initially bare Si(100), with buckled dimers (p(2×2)), after adsorbing 8.5 H per nm², 1.18 nm² cell / HSE06//r2SCAN+rVV10 (remark: a rebuilt layer, which a real surface needn't reach; r2SCAN+rVV10 missed its lab check on level shifts) / vacuum potential energy step change from the unmodified surface, relative to the deep-slab potential -0.39 eV
hydroxylated monoclinic HfO2(-111), with 2.3 terminal OH and 2.3 bridging OH per nm², after replacing 0.8 OH per nm² by Cl, 1.31 nm² cell / r2SCAN+rVV10 / vacuum potential energy step change from the unmodified surface, relative to the deep-slab potential -0.21 eV